- Nb6Cr2Sn [Imm2, no. 44], -1.5% biaxial strain in the (001) plane: GGA-PBEsol reflectivity at 589 nm 61.94 %, refractive index n (λ = 589 nm) 3.398, extinction coefficient at 589 nm 4.046, refractive index n (λ = 193 nm) 1.091, extinction coefficient at 193 nm 2.719
- PbMg2Cl6 [P-31m, no. 162], +2.25% shear strain between [1-100] and [11-20]: HSE12s calculated lowest direct bandgap 5.282 eV, median of the optical transition energies 10.39 eV
- SrCu3Ge4O12 [Im-3], -1% biaxial strain in the (001) plane: GGA-PBEsol magnetic moment 0.1 μ_B/atom
- RuCu3Al8 [C222, no. 21], +3.6% biaxial strain in the (010) plane, other dimensions held: GGA-PBEsol mean density of states in a window of roughly ±0.4 eV centred on E_F 0.431 states/eV per atom, average in-plane normal stress (+ tensile, − compressive) 7.253 GPa
- PuTl3 [Pm-3m, no. 221]: r²SCAN E_f -0.2 eV atom⁻¹
- PbInAsSe [R3m, no. 160], on the lattice of CdInAsSe: TASK mean density of states in a window of roughly ±0.2 eV centred on E_F 0.077 states/eV per atom
- NaLuO2 [I4_1/amd, no. 141], on the lattice of NaTbO2: PBEsol+SOC calculated electronic band gap 3.4 eV
- AgCu2S2O10 [C2/m, no. 12], -2% uniaxial strain along [010]: r²SCAN reflectivity at 589 nm 12.50 %, refractive index n (λ = 589 nm) 1.093, extinction coefficient at 589 nm 0.785, refractive index n (λ = 193 nm) 1.773, extinction coefficient at 193 nm 0.115
- Ag2SrO2 [P-3m1, no. 164], on the lattice of Na2SrO2: r²SCAN C33 139.3 GPa, C44 55.60 GPa, Poisson's ratio (Voigt–Reuss–Hill average) 0.365, polycrystalline longitudinal sound velocity 4.820 km s⁻¹, polycrystalline transverse sound velocity 2.221 km s⁻¹, Debye temperature from elastic constants 302.0 K
- ZrPd2In [P4/mmm, no. 123]: r²SCAN volume 18 A^3/atom
- Sr2MgBr6 [C2/m, no. 12]: rev-vdW-DF2 directional harmonic mean hole mass ⟨1/m_h*⟩⁻¹ 1.414 m₀, modulus of rigidity (Hill average) 12.76 GPa, VRH Young's modulus 32.68 GPa, Poisson's ratio (Voigt–Reuss–Hill average) 0.281
- C6H4BCl3N2S [C2/m, no. 12]: rVV10 E_f -0.3 eV atom⁻¹
- Cs2AgAuCl5F [Fmm2, no. 42]: BEEF-vdW (remark: doubtful: it includes the strain energy of another functional's geometry) E_f -1.3 eV atom⁻¹
- ScMn2Al5 [I4/mmm], -0.8% biaxial strain in the (001) plane: PBEsol+DMFT calculated electronic band gap 0.0 eV
- Nb3Ru4In [R-3m, no. 166]: HSE volume 16 A^3/atom
- Cu2CdSnTe4 [I-42m, no. 121], +2.4% biaxial strain in the (110) plane, other dimensions held: HSE calculated electronic band gap 0.5 eV
- CoPt7Ge4 [Pm, no. 6], +2% biaxial strain in the (001) plane: GGA-PBEsol maximum first-shell Pt–neighbour separation r_max 3.303 Å, relative change in the (001) interplanar spacing -2.522 %
- UO2Br [Cmcm, no. 63], +0.8% uniaxial strain along [100]: r²SCAN+D3(BJ) magnetic moment 0.2 μ_B/atom
- NiFe3 [R-3m, no. 166]: GGA-PBEsol magnetic moment 2.0 μ_B/atom
- Tl2Ga2S3Se [R3m, no. 160]: HSE06+D3(BJ) volume 24 A^3/atom
- Mn3NP [Cmcm, no. 63]: r²SCAN (remark: doubtful) E_f -0.5 eV atom⁻¹
- Ti2PtAl3 [P6_3/mmc, no. 194], +2% biaxial strain in the (0001) plane: MS-B86bl (remark: doubtful) volume 16 A^3/atom
- CoNiAl2 [P4/mmm, no. 123]: EAM (force field) (remark: without LO-TO splitting) highest optical phonon frequency at Γ 292 1/cm
- PbZn3Se3Te [Imm2, no. 44]: GGA-PBEsol E_f -0.4 eV atom⁻¹
- AuLi2 [Pnma, no. 62]: r²SCAN volumetric mass density 7.792 g cm⁻³, b-axis length 4.161 Å
- Co2Pd2SbAs [P4mm, no. 99]: HISS mean density of states in a window of roughly ±0.2 eV centred on E_F 0.127 states/eV per atom
- Fe6Ga2Al [C2/m, no. 12]: GGA-PBEsol E_f -0.1 eV atom⁻¹
- Al8PAs5Sb2 [R3m, no. 160], -0.5% biaxial strain in the (11-20) plane: r²SCAN (remark: doubtful) electron band mass 0.35 m₀
- Nb3VS6Se2 [P3m1, no. 156]: LDA magnetic moment 0.1 μ_B/atom
- SrCu2Se4 [I41/a], +2.4% biaxial strain in the (001) plane: r²SCAN energy relative to the unstrained structure 4.473 meV atom⁻¹, average in-plane normal stress (+ tensile, − compressive) 0.989 GPa
- K2Hf2O5 [C2/m, no. 12]: r²SCAN (remark: doubtful: two programs disagree under PBEsol) median of the optical transition energies 9.655 eV
- HfAu5Zn4 [P4/mmm, no. 123], -2% biaxial strain in the (001) plane: GGA-PBEsol volume 16 A^3/atom